{"formula": "amorphous Si3N4 with 4.3 NH2 and 4.3 NH per nm²", "case": "bis(tert-butylimido)bis(dimethylamido)molybdenum adsorbed on a full inhibitor layer of butanal (bound by butanal → C4H8O*; 0.9 per nm²), 1.16 nm² cell", "xc": "r2SCAN+rVV10", "remark": "crowded by its periodic images; one patch of a glass that a learned potential made; the slab has a lower form", "nearest molecule-to-surface H-H distance [angstrom]": 2.05, "z-position of the precursor Mo relative to the top heavy atom of the undisturbed layer [angstrom]": -0.9, "total Bader charge of the adsorbed molecule [e]": 0.00}
{"formula": "model native oxide of Cu: Cu2O(100), bridging OH coverage 5.6 per nm²", "case": "tetrakis(dimethylamido)hafnium adsorbed on a full inhibitor layer of ethanol (bound by EtOH + OH* → C2H5O* + H2O; 5.6 per nm²), less one molecule per cell,, 1.43 nm² cell", "xc": "r2SCAN+rVV10", "nearest molecule-to-surface H-H distance [angstrom]": 2.16, "z-position of the precursor Hf relative to the top heavy atom of the undisturbed layer [angstrom]": 3.6, "total Bader charge of the adsorbed molecule [e]": 0.01}
{"formula": "methylated amorphous SiO2 (a model of SiOCH), with 2.8 Si-CH3 and 1.4 OH per nm²", "case": "methylsilane adsorbed, 1.45 nm² cell", "xc": "r2SCAN+rVV10", "remark": "one patch of a glass that a learned potential made; the slab may have a lower form", "nearest molecule-to-surface H-H distance [angstrom]": 1.93, "total Bader charge of the adsorbed molecule [e]": 0.02}
{"formula": "amorphous Al2O3 with 7.2 OH per 100 Å² of surface", "case": "H2 adsorbed on a full inhibitor layer of acetylacetone (enol) (bound by Hacac + OH* → C5H7O2* + H2O; 3.6 per nm²), 1.11 nm² cell", "xc": "r2SCAN+rVV10", "remark": "one patch of a glass that a learned potential made; the slab has a lower form", "nearest molecule-to-surface H-H distance [angstrom]": 2.00, "total Bader charge of the adsorbed molecule [e]": 0.00}
{"formula": "Si(100)-(2×1):H with one H per dimer atom", "case": "Mo(C6H6)2 adsorbed, 1.18 nm² cell", "xc": "r2SCAN+rVV10", "nearest molecule-to-surface H-H distance [angstrom]": 2.37}
{"formula": "TiN(111) surface with 1 ML of NH at the lattice positions of the next N layer", "case": "H2 adsorbed, 0.93 nm² cell", "xc": "r2SCAN+rVV10", "nearest molecule-to-surface H-H distance [angstrom]": 2.31, "total Bader charge of the adsorbed molecule [e]": 0.00}
{"formula": "AlN(0001) with a mixed 3:1 NH2:NH3 termination, one group on every top Al atom", "case": "(1,3-cyclohexadiene)(p-cymene)ruthenium adsorbed, 1.00 nm² cell", "xc": "r2SCAN+rVV10", "remark": "crowded by its periodic images; the polar slab has an unscreened field", "nearest molecule-to-surface H-H distance [angstrom]": 2.10, "total Bader charge of the adsorbed molecule [e]": -0.02}